optB88-vdW//rev-vdW-DF2 predicts that decomposition of adsorbed CH3C(CH2)(CH3)N to adsorbed CH3C(CH3)N and adsorbed CH2 on the Mo(321) surface (remark: the same calculation in rev-vdW-DF2 missed its lab check) has a forward activation barrier from the adsorbed reactant of 0.92 eV. r²SCAN+rVV10//rev-vdW-DF2 predicts that the elementary step CH3O* + * → CH3* + O* on Co(0001) (remark: the same calculation in rev-vdW-DF2 missed its lab check) has a forward activation barrier from the adsorbed reactant of 1.57 eV. optB88-vdW//rev-vdW-DF2 predicts that the elementary step W(CH3)* + * → W(CH2)* + H* on W(110) (remark: the same calculation in rev-vdW-DF2 missed its lab check) has a forward activation barrier from the adsorbed reactant of 0.49 eV. r²SCAN+rVV10//rev-vdW-DF2 predicts that the elementary step cyclo[C(CH2CH3)CH2CH2CH2CH]* → cyclo[C(CH2CH3)CH2CH2CHCH]* + H* on the Ru(10-11) surface (remark: the same calculation in rev-vdW-DF2 missed its lab check) has a forward activation barrier from the adsorbed reactant of 0.19 eV and an E_a,app (from the gas-phase reactant) of -1.86 eV.